formula, space group, system, theory, remark, result
C, No. 227, La at a substitutional site, r2SCAN, -, "distance from the La atom to its nearest neighbour, C (charge -1) 2.02 Å; displacement of the La atom from the lattice site (charge -1) 0.05 Å"
single Pt atom on freestanding monolayer 1H-WSe2 with an O_Se substitutional defect in the upper face, -, -, RPBE on r2SCAN+rVV10 geometries, the same calculation in r2SCAN+rVV10 missed its lab check, "binding energy (at its deepest site, against the free atom, positive if bound) 1.77 eV; energy relative to the free atom (at the transition state for passing through) 1.27 eV; energy relative to an adatom on the pristine sheet (at its deepest site) -0.03 eV; energy relative to an adatom on the pristine sheet (at the transition state for passing through) 3.01 eV"
decomposition of adsorbed Mo(CH3)I3 to adsorbed MoI3 and adsorbed CH3 on the Mo(110) surface, -, -, harmonic transition-state theory on RPBE//rev-vdW-DF2, DFT didn't follow the whole path; the saddle is mainly another motion than the bond's breaking; further bonds break past the saddle, log10 of the forward rate constant in s⁻¹ (200 °C) 6.9; log10 of the forward rate constant in s⁻¹ (300 °C) 7.8; log10 of the forward rate constant in s⁻¹ (400 °C) 8.5
SiHF2* → SiF2* + H* on Co/Si-terminated CoSi(100), -, -, optB88-vdW//rev-vdW-DF2, "the same calculation in rev-vdW-DF2 missed its lab check; a stray imaginary mode, so a lower structure may lie near; no saddle was found on the path", energy of the proposed path's top above the adsorbed reactant 0.18 eV
surface-hydroxylated m-HfO2(-111) (2.3 OH_t and 2.3 OH_br per nm²), -, "surface O atom (bonded to Hf, and to Si of the adsorbate; accepting an H bond from O; level with the adsorbate-free surface's top heavy atom) beside the adsorbed product of the step O-H* + SiMe2(NMe2)2 → O-SiMe2(NMe2)* + HNMe2, coverage 0.76 × 10¹⁴ cm⁻²", HSE06 ΔSCF on r2SCAN+rVV10 geometries, "its lab check passed, but had no case like this; the product may have lower forms", "core-level O 1s binding energy (from the vacuum level of the adsorbate-free surface, calibrated to one measured line) 535.43 eV; core-level O 1s binding-energy shift (relative to the substrate's own line) 0.23 eV"
an isolated pair of neutral Ni and In atoms, -, "lowest electronic state found, head-on collision, by centre-of-mass energy", scalar-relativistic ωB97M-V, not checked against measurements, distance of closest approach (at 1000 eV) 0.616 Å; distance of closest approach (at 3000 eV) 0.4452 Å
water-solvated SiH2F-SiH3, -, "pre-attack state, target bond denoted by the dash", ωB97M-V/SMD//B3LYP-D4, -, Si-Si Wiberg bond order (bond to the leaving group) 0.98; intrinsic atomic orbital charge on the central Si 0.93 e; intrinsic atomic orbital charge on the leaving Si 0.37 e; HOMO energy -10.294 eV; LUMO energy (may be a diffuse state) 0.876 eV
amorphous InGaZnO4 of low density (4.75 g/cm³), -, "O atom (bonded to 2 In and 1 Ga; 3.79 Å from the defect) at interstitial H (charge -1; as H on metal; nearest metals In at 1.8 Å, Ga at 3.0 Å, Ga at 3.0 Å, In at 3.0 Å and Zn at 3.1 Å)", LAK on r2SCAN geometries, such values missed their lab check; a learned potential made the glass; usually not the lowest form at this charge, quadrupole coupling C_Q of ¹⁷O 4.14 MHz
hexafluorobutadiene adsorbed on bare Ru(0001), -, "non-dissociative adsorption, θ = 0.99 nm⁻²", vdW-DF2, -, shortest bond from adsorbate C to surface Ru 2.13 Å
gaseous SeMe(NHMe), -, name: methyl(methylamido)selenium, ωB97X-D3(BJ), -, Hirshfeld charge on the Se atom 0.07 e; Hirshfeld charge on the methyl ligand -0.02 e; Hirshfeld charge on the methylamido ligand -0.06 e
2×1-reconstructed clean Si(001), -, "reaction Si3H8(g) → Si3H7* + H* (dissociative adsorption) at neighbouring atoms of two dimers in one row (bare Si and bare Si), 2.36 nm² simulation cell", transition-state theory on RPBE//r2SCAN+rVV10, r2SCAN+rVV10 missed its lab check on barriers, "log10 of the rate of crossing the barrier in s⁻¹ (from the gas at 1 Torr, per free site, 400 °C) -3.4; log10 of the rate of crossing the barrier in s⁻¹ (from the gas at 1 Torr, per free site, 600 °C) -2.5; log10 of the rate of crossing the barrier in s⁻¹ (from the gas at 1 Torr, per free site, 800 °C) -1.9; log10 of the rate of crossing the barrier in s⁻¹ (from the gas at 1 Torr, per free site, 1000 °C) -1.4"
third transition state in the aqueous oxidation of the Ge-Te bond of GeH2(OH)-TeGeH3 (a cluster model of GeTe) by H2O2, -, "3 further explicit waters, etchant at 1 mol/L, multistep oxidation; at this point: Te-O forms and 2 H transfers", ωB97M-V/SMD//B3LYP-D4, -, Ge-Te Wiberg bond order (bond to the leaving group) 0.83; intrinsic atomic orbital charge on the central Ge 0.81 e; intrinsic atomic orbital charge on the leaving Te 0.88 e
"gas-phase ligand-exchange intermediate (reactants IrF6 + SiCl4, products IrClF5 + SiCl3F)", -, "quartet, whose only reacting bonds are the old Ir-F and the new Si-F", ωB97X-D3(BJ), -, entropy at 298 K and 1 bar relative to the separated reactants -104.8 J/(mol K); total Hirshfeld charge on the first reactant's atoms -0.29 e; net spin population on the first reactant's atoms 2.04
rock salt Al0.67Sc0.33N with B on 16.7% of the cation sites, -, "stress-free, one quasi-random Al24Sc16B8N48 cell", r2SCAN+rVV10, -, mean Bader charge of Al 2.52 e; mean Bader charge of Sc 1.90 e; mean Bader charge of B 2.25 e; mean Bader charge of N -2.27 e
a single Al adatom at an A step (with a square microfacet) of Pt(111), -, -, RPBE, the same calculation in r2SCAN+rVV10 missed its lab check on barriers, "hopping barrier on the upper terrace 0.225 eV; hopping barrier along the step's foot 0.756 eV; barrier for descending the step by a hop, from its upper edge 0.450 eV; Ehrlich-Schwoebel barrier by a hop (descent saddle less terrace saddle) 0.146 eV; barrier for descending the step by exchange, from its upper edge 0.166 eV; Ehrlich-Schwoebel barrier by exchange (descent saddle less terrace saddle) -0.139 eV"
Ti, No. 194, "Al randomly substituted for Ti, 6.2 defects per 100 lattice sites", LDA on PBEsol geometries, -, density of states at the Fermi level 0.97 states/(eV atom)
elementary step NH2N* + * → NHN* + H* on W(110), -, -, rev-vdW-DF2, this method missed its lab check, activation barrier from the adsorbed reactant 1.13 eV
La/Al co-doped CaTiO3 perovskite (4 La replacing Ca and 4 Al replacing Ti per 8 f.u.), -, "one quasirandom arrangement, vanishing stress tensor, sp. gr. P1, pseudocubic directions labeled so that a ≤ b ≤ c", PBEsol, not checked against measurements; the perovskite cell's tilts and polarity may come from its cation order; includes local shifts around the defects, mean polar displacement of Ti along a 0.000 Å; mean polar displacement of Ti along b 0.025 Å; mean polar displacement of Ti along c 0.016 Å
Si-terminated fluorite NiSi2(111) with an ordered adlayer of one H atom per primitive surface cell, -, "cleaved so that the top layer lies 0.78 Å above the next layer, (Ni), 1×1 cell", LAK + Boltzmann transport, the same calculation in r2SCAN missed its lab check on pure metals; the layer's order was imposed; the layer has no moiré or disorder to scatter from, "diffuseness 1 - p of electron scattering (share of drift momentum lost, 0 if specular) 0.507; added resistivity times thickness per surface of a thick film 15.87 μΩ cm nm"
gaseous Si(nPr)F3, -, name: trifluoro(propyl)silane, binary-encounter-Bethe (BEB) theory on Hartree-Fock orbitals with an ωB97M-V threshold, not checked against measurements, "electron-impact ionization rate coefficient (Maxwellian electrons, kT = 2 eV) 7.5e-17 m³/s; electron-impact ionization rate coefficient (Maxwellian electrons, kT = 3 eV) 9.3e-16 m³/s; electron-impact ionization rate coefficient (Maxwellian electrons, kT = 5 eV) 8.7e-15 m³/s; electron-impact ionization rate coefficient (Maxwellian electrons, kT = 10 eV) 6.1e-14 m³/s"
β-Si3N4(0001) surface with 6.0 OH groups and 6.0 NH groups per nm², -, "etch step (*N)2(*NH)SiF + HF(g) + H2O(g) → (*N)2SiF2···*NH2 + H2O(g) (HF adding across the Si-N back bond (to *NH), with H2O as the proton's relay), lateral cell size: 1.50 nm²", HSE06-D3(BJ)//r2SCAN+rVV10 with a ωB97M-V cluster correction, "not checked against measurements; the surface is metastable, as it has a lower form", "co-adsorption energy of both molecules before reaction (negative if bound) -1.05 eV; reaction energy (from the separated reactants to the separated products) 0.32 eV; reaction energy (from the separated reactants to the adsorbed products, before desorption) -0.12 eV; desorption energy of the gaseous product 0.45 eV"
isolated slab with 2 metal-atom layers built from bulk ferroelectric Pca21 ZrO2 in the (100) orientation, -, "unpassivated film, lattice optimized in the film plane, pre-relaxation areas, c is the polar axis", LDA on r2SCAN+rVV10 geometries, "not checked against measurements; the film left that phase as it relaxed, and what it became depends on the search", "excess energy per surface area (mean of both faces, relative to the crystal) 0.984 J/m²; energy relative to the bulk monoclinic (P21/c) phase 830.3 meV per cation; magnitude of the difference between its faces' vacuum levels 0.00 eV"
gaseous IrFCl⁺, -, "quintet, cation of: chlorofluoroiridium", PBE0-D3(BJ)//ωB97X-D3(BJ), "the triplet is spin-contaminated, so the true gap may differ much", electronic energy of the triplet relative to the quintet 0.37 eV
elementary step SiF2* + * → SiF* + F* on Ir(211), -, -, r2SCAN+rVV10//rev-vdW-DF2, not checked against measurements, reaction energy (each species adsorbed separately) -0.15 eV
"slab model of the orthorhombic Pbcn Hf0.5Zr0.5O2 (100) surface (free-standing, 2 cation layers)", -, "indices based on a 4.9 × 5.7 × 5.2 Å unit cell, layered Hf/Zr ordering, bare surfaces", r2SCAN+rVV10, "not checked against measurements; the film left that phase as it relaxed, and what it became depends on the search", mean bond length of O bound to 2 cations (at the surface) 2.04 Å; mean Bader charge of O bound to 2 cations (at the surface) -1.31 e; mean bond length of O bound to 3 cations (at the surface) 2.05 Å; mean Bader charge of O bound to 3 cations (at the surface) -1.30 e
4H-CSi, No. 186, "complex of O at the C position and interstitial H, lowest-energy configuration for each charge state", DD-r2SCAN, not checked against measurements, "lowest principal value of the elastic dipole (positive if it expands the crystal) (charge +1, Fermi level at the valence band top) -4.0 eV; middle principal value of the elastic dipole (positive if it expands the crystal) (charge +1, Fermi level at the valence band top) 0.0 eV; highest principal value of the elastic dipole (positive if it expands the crystal) (charge +1, Fermi level at the valence band top) 18.7 eV"
HfN, No. 225, interstitial Mn, RPBE on r2SCAN geometries, not checked against measurements, solution energy (against bulk Mn) 7.16 eV
gaseous TiCl4(NH3)⁺, -, "doublet, cation of: amminetetrachlorotitanium", ωB97X-D3(BJ), -, largest Cl-Ti-N angle 150 degrees
third transition state in the aqueous cleavage of the Si-N bond of Si(OSiH3)(NH2)2-NHSiH3 (a cluster model of silicon oxynitride) by water, -, "3 further explicit waters, in pure water, associative path; at this point: H transfer", B3LYP-D4/C-PCM, -, Si-N distance (bond to the leaving group) 2.021 Å; magnitude of the imaginary frequency 509 cm-1
decomposition of adsorbed CHNC to adsorbed CH and adsorbed CN on the Ni(111) surface, -, -, rev-vdW-DF2, not checked against measurements, reaction energy (each species adsorbed separately) -0.69 eV
Cl substituting for one Pd atom at a depth of 1.9 Å in Pd(100), -, -, rev-vdW-DF2, "this method missed its lab check on pure metals; metastable, as the impurity lies over 1 eV lower away from the site", "substitution energy (Cl taken from gaseous HCl minus ½ H2, Pd returned to solid Pd) 2.05 eV; segregation energy (from the like site 3.9 Å deep, negative if this site is favored) 0.08 eV"
rock-salt MgO with 1 Be for Mg in 16 formula units, -, "(111) film clamped to the lattice of TiN, space group Cm, pseudocubic axes a ≤ b ≤ c, single domain at 0 K and fixed strain", PBEsol, "not checked against measurements; r2SCAN+rVV10 misses the rise in permittivity seen in real (Be,Mg)O films", "permittivity between fields of ±1 MV/cm (normal to the film) 10.4; polarization induced by 1 MV/cm (normal to the film, in the stiffer sense) 0.83 μC/cm²; energy density stored at 1 MV/cm (normal to the film, in the stiffer sense) 0.41 J/cm³"